First-principles data

DFT-r2SCAN predicts that the (11-20) face of silicon(IV) oxide (SiO₂) (space group P3₁21) (α-quartz structure, 17.2 Å slab, relaxed in the 1×1 cell, a corrugated cut whose sides interlock by 1.41 Å, with O outermost on both sides, on one of the slab's two faces, for the O atom 1.64 Å below the outermost atom) (remark: may depend on the slab's thickness; the slab may have begun to change phase, so it may depend on the thickness; the clean faces are a reconstruction, which may need heat to form) has an atomic displacement along the outward surface normal from the bulk-truncated position of 0.05 angstrom, an in-plane shift Δr_∥ from the bulk lattice site of 0.14 angstrom, a QTAIM atomic charge of -1.61 e and a shortest O-Si interatomic distance of 1.62 angstrom.
DFT-r2SCAN gives an O atom (bonded to 1 Ga and 2 Zn at 1.81 to 1.92 Å) (the higher in coupling of 2 such) in amorphous Ga-Zn oxide (Ga:Zn = 1:5) (defect-free, quenched sample 6) (remark: such values missed their lab check; a learned potential made the glass) an oxygen-17 quadrupolar coupling C_Q of 4.29 MHz and an asymmetry parameter of the nuclear quadrupole interaction of 0.31.
r²SCAN+rVV10 predicts that a slab model of the antipolar orthorhombic Pbca ZrO₂ (211) surface (free-standing, 5 cation layers) (indexing cell: 10.1 × 5.3 × 5.1 Å, surface substitution: O → 2 F, count on each face: 4 per 91 Å² cell) (remark: not checked against measurements; the k-mesh can miss a band edge) has a mean IE of the two faces of 8.25 eV, an average electron affinity (EA) of the top and bottom surfaces of 3.87 eV and a calculated band gap E_g (counting any surface states) of 4.4 eV.
DD-r²SCAN gives Ge on Y's site in cubic Y2O3 (space group Ia-3) (on the Y site with 6 O neighbours at a mean 2.28 Å, net spin 1 μB at charge 0 and 0 μB at charge -1) (remark: one charge is never the lowest (negative U); one vibration describes it poorly; such barriers missed their lab check, and real ones can be far lower) a classical electron capture barrier at charge 0 from the configuration coordinate diagram of 0.62 eV and a ΔE_b for e⁻ capture (Marcus), initial charge state 0 of 0.26 eV.
r²SCAN ΔSCF on r²SCAN+rVV10 geometries predicts that an I atom (bonded to Hf, and to Hf of the surface; I-Hf 2.93 Å, I-surface Hf 3.18 Å) of intact adsorbed HfI4 on clean m-HfO₂(-111) (coverage 0.76 × 10¹⁴ cm⁻²) (remark: its lab check passed, but had no case like this) has an I 3d5/2 binding energy (referenced to the vacuum level of the adsorbate-free surface, calibrated to one measured line) of 624.19 eV.
r²SCAN+rVV10 gives the etch step CH3F(g) → CH3 (on 1 Zr) + F (on 1 Zr) (CH3F breaking its C-F bond) on bare ZrN(100) (1.36 nm² cell) a transition-state Bader charge of the reacting C atom of 0.17 e and a transition-state Bader charge of the reacting F atom of -0.66 e.
PBEsol ΔSCF on r²SCAN+rVV10 geometries predicts that a Cl atom (in Cl3Nb; bonded to Nb, and to Ni of the surface) of reacted NbCl5 (split into Cl3Nb (on Ni and Si), Cl (on Si) and Cl (on Ni and Si)) on bare, unpassivated NiSi(010) (space group No. 62, Pnma setting, b shortest) (coverage 0.89 × 10¹⁴ cm⁻²) (remark: its lab check passed, but had no case like this; the thin slab distorts; the surface is metastable, as it has a lower form; other products may be lower) has a Cl 2p3/2 core-level binding energy (CLBE, Fermi-level reference, aligned to one measured peak) of 198.35 eV.
LAK on r²SCAN geometries predicts that an O atom (bonded to 3 In and 1 Zn; to 2 In and 2 Zn without the defect; 2.54 Å from the defect) at an O vacancy with one H 4.2 Å away (charge -1; as H on metal; the missing O was bonded to 2 In and 1 Zn; the metals nearest to the vacant site are In at 1.6 Å, In at 1.8 Å, Zn at 2.2 Å, Zn at 2.6 Å and In at 3.4 Å) in low-density amorphous InGaZnO₄ (5.24 g/cm³) (remark: such values missed their lab check; a learned potential made the glass; metals trap two of the electrons, and in HSE06 such forms are almost never as stable as charge +1) has an oxygen-17 quadrupolar coupling C_Q of 1.77 MHz.
DFT-PBEsol gives potassium metatantalate (KTaO₃) (space group Pm-3m) (cubic perovskite, uniaxial tension along [111], lateral stresses relaxed) (remark: past the first instability in r2SCAN) a true stress in tension at 1% strain of 2.53 GPa, a true stress in tension at 2.5% strain of 6.25 GPa, a true stress in tension at 5% strain of 12.3 GPa, a true stress in tension at 7.5% strain of 18.2 GPa, a true stress in tension at 10% strain of 23.8 GPa and a true stress in tension at 12.5% strain of 29.2 GPa.
binary-encounter-Bethe (BEB) theory on G0W0 levels//ωB97X-D3(BJ) gives gaseous Si(O)Me2 (name: dimethyloxosilicon) (remark: not checked against measurements) a Maxwell-averaged electron ionisation rate coefficient ⟨σv⟩ at T_e = 2 eV of 1.9e-16 m³/s, a Maxwell-averaged electron ionisation rate coefficient ⟨σv⟩ at T_e = 3 eV of 1.8e-15 m³/s, a Maxwell-averaged electron ionisation rate coefficient ⟨σv⟩ at T_e = 5 eV of 1.3e-14 m³/s and a Maxwell-averaged electron ionisation rate coefficient ⟨σv⟩ at T_e = 10 eV of 7.2e-14 m³/s.
HSE06 on r²SCAN geometries predicts that an O atom (bonded to 3 In and 1 Zn; 2.86 Å from the defect) at an O vacancy (charge 0; the missing O was bonded to 4 In; nearest metals In at 1.9 Å, In at 2.2 Å, In at 2.3 Å, In at 2.7 Å and In at 3.9 Å) in amorphous In-Ga-Zn-O (In:Ga:Zn = 4:1:1) (remark: such values missed their lab check; a learned potential made the glass) has an oxygen-17 quadrupolar coupling C_Q of 2.84 MHz.
r²SCAN+rVV10 gives a Ge_2Si≡Ge• centre near the interface of SiO₂ on relaxed Si₀.₂₅Ge₀.₇₅(001) (0.5 Å into the Si0.25Ge0.75 from interface 2, total charge 0, reaction: Ge-H + H′2 → Ge-H′ + HH′) (remark: one path at one site in one model; the same calculation in HSE06 missed its lab check) an energy barrier from the initial state to the transition state of 2.91 eV, a backward barrier of 2.24 eV and a ΔE = E_final − E_initial of 0.67 eV.
PBEsol ΔSCF on r²SCAN+rVV10 geometries predicts that a Ga atom (bonded to 2 C, and to O of the surface) of intact adsorbed GaMe3 on bare amorphous Al2O3 (coverage 0.90 per nm²) (remark: its lab check passed, but had no case like this; one small patch, and a learned potential made the glass; partly dissociated, with a bond stretched by over 18%; its calibration, in a metal, may not carry over; at best metastable, as a reacted form is lower) has a Ga 2p3/2 binding energy (referenced to the vacuum level of the adsorbate-free surface, calibrated to one measured line) of 1123.12 eV.
TASK on r²SCAN geometries predicts that InP (F-43m) with Pb on 1.56% of the In sites (3.1×10²⁰ cm⁻³) (periodic array of neutral dopants, at the undoped r2SCAN+rVV10 lattice, no spin-orbit coupling) (remark: not checked against measurements) has a calculated center of gravity of the majority-spin in-gap impurity band relative to the valence-band maximum of 1.17 eV, a calculated in-gap impurity band minimum above the VBM (majority spin) of 0.93 eV, a calculated energy above E_v of the top of the majority-spin impurity band in the band gap of 1.22 eV, a filling fraction of the dopant-induced majority-spin band in the gap of 98 %, a dopant (Pb) contribution to the spin-majority defect band in the gap of 28 % and a contribution from the neighbours of Pb to the impurity band in the band gap (majority spin) of 51 %.
HISS predicts that Ca on Ga's site with added H near the interface of Al2O3 on GaN(0001) (Ga-face GaN(0001)/Al₂O₃, interface no. 1, 3.3 Å on the GaN side) (remark: one site in one model; a metastable level in HSE06; its depth differs with its charge; the same calculation in HSE06 missed its lab check) has a Fermi level position above the GaN VBM where the stable charge state changes between +1 and 0 of 0.37 eV.
HSE06-D3(BJ)//r²SCAN+rVV10 predicts that the reaction Hf* + 4 F* + 4 H2(g) → Hf vacancy + HfH4(g) + 4 HF(g) at a top Hf atom (originally bonded to 6 F; already out on the surface, 6.3 Å from its lattice site) on fluorinated monoclinic HfO2(-111), with 18.3 F per nm² (in a rebuilt form of the surface, 1.31 nm² cell) (remark: r2SCAN+rVV10 missed its lab check on which materials etch; the last uptake includes an O atom's return to its site; the surface has many rebuilt forms, and lower ones may exist; the surface is metastable, as it has a lower form) has a total reaction energy per atom removed of 11.27 eV.
r²SCAN+rVV10//rev-vdW-DF2 gives HCHO adsorbed on the (111) face of rhodium after preadsorption of 1.9 C5H4CH3 groups per nm² (surface cell area 1.57 nm²) (remark: the same calculation in rev-vdW-DF2 missed its lab check on clean surfaces; the slab's lower magnetic state isn't used; the clean surface's cell may differ in width) a weakening of adsorption relative to the clean surface (positive if weaker) of 0.07 eV.
DFT-r2SCAN predicts that SnO₂ (P42/mnm) doped on the O site at an atomic ratio Se/(Se + O) = 1.04% (5.7×10²⁰ cm⁻³) (q = 0 dopants in a periodic supercell, undoped-host r2SCAN lattice parameters, site symmetry C_s, scalar-relativistic) (remark: not checked against measurements; another form is close in energy, and other methods may prefer it) has a calculated mean energy of the second-lowest impurity band in the gap above the valence band edge of 0.63 eV, a calculated bottom of impurity band 2 in the band gap, counted from lowest, above the valence-band edge of 0.62 eV, a calculated upper band edge of the 2nd-lowest gap impurity band above the VB edge of 0.64 eV, a filling fraction of the second-lowest in-gap impurity band of 100 %, an on-site Se contribution to the second-lowest impurity band in the forbidden gap of 45 % and a share on Se's neighbours of the second-lowest impurity band in the gap of 5 %.
r²SCAN-D4/SMD//B3LYP-D4 predicts that the aqueous cleavage of the Si-O bond of Si(OSiH3)(OH)2-OH (a cluster model of SiO2) by F⁻ with NH4⁺ (3 further explicit waters, etchant at 1 mol/L, its parts already together, associative path) (remark: this method missed its lab check) has an activation free energy at 25 °C (largest rise from the reactants or any earlier minimum) of 49.6 kJ/mol and a lg(k/s⁻¹) per bond from Eyring theory at 25 °C and c(preassociated etchant) = 1 mol/L of 4.1.
PBE0-D3(BJ)//ωB97X-D3(BJ) predicts that the gas-phase protolysis Ti(N(CH3)2)3Cp + HCOOH → Ti(N(CH3)2)2(HCOO)Cp + HN(CH3)2 (remark: the same calculation in ωB97M-V missed its lab check on activation energies; a lower saddle may exist) has an enthalpy of the singlet transition state for step 2 of 2 relative to the separated reactants at 298 K of -54.7 kJ/mol.
BEEF-vdW on rescaled rev-vdW-DF2 geometries predicts that outward diffusion of O at the Ru/Si-terminated CsCl-type RuSi(110) surface (the most weakly bound atom of an adsorbed layer of 9.6 O atoms/nm² (7 per cell), with the others left on the surface, from its most stable site up to 2.15 Å deep to that on the surface) (remark: not checked against measurements; the layer reconstructs the surface, and other reconstructions may be lower; a whole plane shifted sideways, so it may depend on the slab's size; metastable, as a structure with another adatom moved lies lower; the saddle leads to a state with another adatom moved; not the effective barrier, as the route passes a lower minimum that would trap the atom) has a saddle-point energy relative to the initial site, ZPE not included of 0.11 eV.
HISS predicts that oxygen interstitial near the interface between orthorhombic Hf₀.₅Zr₀.₅O₂(100) and amorphous Al₂O₃ (0.6 Å into the orthorhombic Hf0.5Zr0.5O2 from interface 1, bonded to 1 Al + 1 Hf + 1 O + 1 Zr at charge +2, bonded to 1 Al + 1 Hf + 1 Zr at charge -2) (remark: one site in one model; the defect moves or rebonds away from this site; the same calculation in HSE06 missed its lab check) has an effective correlation energy U_eff at charge state +1 of -0.75 eV, an effective correlation energy U_eff at charge state 0 of 2.19 eV and an effective correlation energy U_eff at charge state -1 of -0.87 eV.
ωB97M-V//ωB97X-D3(BJ) gives gaseous Co(CF3)(CO)3 (name: tricarbonyl(trifluoromethyl)cobalt) (remark: not checked against measurements; a ground state's spin is unsure) an adiabatic IP of 7.62 eV and a vertical first electron affinity of 1.38 eV.
r²SCAN-D4//ωB97X-D3(BJ) predicts that the ligand redistribution SiH₂(CH₃)₂(g) + BH₃(g) → SiH₃CH₃(g) + BH₂CH₃(g) (remark: not checked against measurements) has an activation enthalpy ΔH‡ at 298 K for the singlet pathway from isolated reactants of 36.5 kJ/mol.
rev-vdW-DF2 gives CH3 adsorbed on Si-terminated PtSi(011) (axes b < a < c) precovered with 4.4 PF3 per nm² (surface cell area 1.58 nm²) (remark: the layer rearranges into a lower form than its reference; an adsorbed state may be short-lived; the search may have missed a lower arrangement of the layer) a net Bader charge of the adsorbate of -0.59 e, a change in work function due to adsorption of -0.13 eV and an upper end of the adsorbate's harmonic vibrational spectrum of 3068 1/cm.
G0W0@ωB97X-D3(BJ)//ωB97X-D3(BJ) predicts that gaseous TiCp(OMe)2 (name: (cyclopentadienyl)dimethoxotitanium) (remark: not checked against measurements) has an electron binding energy of occupied level 7, numbered downward from the highest with degenerate levels taken together of 13.3 eV, an electron binding energy of occupied level 8, numbered downward from the highest with degenerate levels taken together of 13.5 eV, an electron binding energy of occupied level 9, numbered downward from the highest with degenerate levels taken together of 13.9 eV, an electron binding energy of occupied level 10, numbered downward from the highest with degenerate levels taken together of 14.9 eV, an electron binding energy of occupied level 11, numbered downward from the highest with degenerate levels taken together of 14.9 eV and an electron binding energy of occupied level 12, numbered downward from the highest with degenerate levels taken together of 15.0 eV.
HSE06 ΔSCF on r²SCAN+rVV10 geometries predicts that an N atom (in C6H18HfN3; bonded to 2 C and Hf, and to Ge of the surface) of the adsorbed product of the step Hf(NMe2)3* → Hf(NMe2)2* + NMe2* (earlier: Hf(NMe2)4 dissociates at its bond to NMe2) on unpassivated germanium (100) in the p(2×2) tilted-dimer structure (coverage 0.78 × 10¹⁴ cm⁻²) (remark: its lab check passed, but had no case like this; the product may have lower forms) has a N 1s binding energy (referenced to the vacuum level of the adsorbate-free surface, calibrated to one measured line) of 404.31 eV.
PBEsol on HSE06 geometries predicts that a defect pair of a substitutional Al impurity at the Si site and a missing O atom in zircon-type ZrSiO₄ (charge +2, spin 1/2, about C1 symmetry, nucleus: Zr with 8 O at 2.10 to 2.28 Å, 2.24 Å from the atom with the most spin) (remark: the isotropic part is numerically unsure by about 3 MHz; the isotropic part lacks core polarization) has an isotropic ⁹¹Zr HFCC of 9.57 MHz.
rev-vdW-DF2//r²SCAN+rVV10 predicts that initially clean Ir(100) after adsorption of 13.6 F atoms per nm² (1.18 nm² surface cell) (remark: r2SCAN+rVV10 missed its lab check on level shifts) has a work function (WF) of 8.07 eV and a Φ(modified) − Φ(unmodified) of 2.27 eV.
HSE06 on r²SCAN geometries gives a Ga atom (bonded to 4 O at 1.83 to 1.88 Å) in amorphous Ga-Zn oxide (Ga:Zn = 2:1) (defect-free, quenched sample 5) (remark: such values missed their lab check; a learned potential made the glass) a ⁷¹Ga quadrupolar coupling constant C_Q of 10.0 MHz.
DFT-PBEsol gives (Mg, Sb) co-doped rutile TiO₂ with 4 Mg and 8 Sb on Ti sites in 12 formula units (lowest-energy config. found, stress = 0, SG P42/mnm, ideal rutile axes a ≤ b) (remark: the same calculation in PBEsol on the r2SCAN+rVV10 structure missed its lab check) an a-axis high-frequency permittivity ε_∞ of 4.19, an ε^∞_bb of 4.19 and an optical permittivity ε_∞ along c of 4.50.
one-shot HSE06 on r²SCAN+rVV10 orbitals and geometries predicts that a freestanding 6-cation-layer (100) slab cleaved from bulk C2/m β-Ga₂O₃ (bare (2×1) cell, 1 Sc_Ga per 35 Å², dopants in the outermost cation layer, indexed on a 12.2 × 3.0 × 5.8 Å cell) (remark: not checked against measurements) has a solution energy (taking up bixbyite Sc2O3 and giving off β-Ga2O3) of 0.073 eV per Sc.